DFT results

## In3Ga4Sb4As3 [R3m]
SevenNet-l3i5 (machine-learned potential) results
formation energy: -0.16 eV per atom

## SnGe3Se2Te2 [Pm]
LDA results
remark: doubtful: it includes the strain energy of another functional's geometry
formation energy: -0.16 eV per atom